{"compound": "isolated neutral Al–Ir atom pair", "system": "lowest electronic state found, classical scattering, repulsive part of the potential, vs. center-of-mass energy", "method": "scalar-relativistic LDA", "remark": "not checked against measurements", "momentum transfer cross-section σ_mt at a collision energy of 100 eV [Å²]": 3.77, "momentum transfer cross-section σ_mt at a collision energy of 300 eV [Å²]": 2.36, "momentum transfer cross-section σ_mt at a collision energy of 1000 eV [Å²]": 1.24, "momentum transfer cross-section σ_mt at a collision energy of 3000 eV [Å²]": 0.628}
{"compound": "In-Ga-Zn oxide (amorphous, 2:2:1 metal atomic ratio)", "system": "O atom (bonded to 2 Ga and 1 Zn; 2.74 Å from the defect) at interstitial H (charge -1; as H on metal; nearest metals Zn at 1.6 Å, In at 1.9 Å, In at 3.0 Å, Zn at 3.3 Å and Zn at 3.3 Å)", "method": "LAK on r2SCAN geometries", "remark": "such values missed their lab check; a learned potential made the glass; usually not the lowest form at this charge; includes a lasting rearrangement of the glass", "¹⁷O NMR quadrupolar coupling parameter C_Q [MHz]": 5.21}
{"compound": "a single As adatom on bare InAs(110)", "method": "transition-state theory on HSE06//r2SCAN+rVV10 with r2SCAN+rVV10's prefactor", "remark": "the same calculation in r2SCAN+rVV10 missed its lab check on barriers; probably depends on the cell's size", "per-path rate constant for hopping in the lowest-barrier direction at 25 °C [s⁻¹]": 1.4e-05, "per-path rate constant for hopping in the lowest-barrier direction at 100 °C [s⁻¹]": 0.043, "per-path rate constant for hopping in the lowest-barrier direction at 250 °C [s⁻¹]": 420, "per-path rate constant for hopping in the lowest-barrier direction at 400 °C [s⁻¹]": 69000}
{"compound": "RuAl intermetallic", "space_group": "#221", "system": "freestanding 1.9 nm thick membrane with (110) surface orientation, made, slab of 9 atomic layers, ordered O adlayer (7.9 atoms/nm²) on the top surface, 300 K, transport along [1-10]", "method": "RPBE on rescaled r2SCAN geometries", "remark": "not checked against measurements; functionals differ widely on its moments", "ballistic conductance per width G/W at -0.2 eV relative to the Fermi level [G₀/nm]": 21.0, "ballistic conductance per width G/W at -0.1 eV relative to the Fermi level [G₀/nm]": 20.7, "ballistic conductance per width G/W at +0.1 eV relative to the Fermi level [G₀/nm]": 18.2, "ballistic conductance per width G/W at +0.2 eV relative to the Fermi level [G₀/nm]": 15.8}